DFT results

When an O vacancy with added H near the interface of amorphous SiO2 on amorphous InGaZnO4 (model 2) (2.3 Å into the amorphous InGaZnO4 from interface 1) is calculated with HISS (remark: one site in one model; shallow levels aren't counted; the passivant doesn't stay bonded at the defect; a nearby site is lower; a lower state of another sort isn't counted; includes a wider rearrangement of the stack), the thermodynamically stable charge state for all Fermi levels in the gap of amorphous InGaZnO4 is 3 e.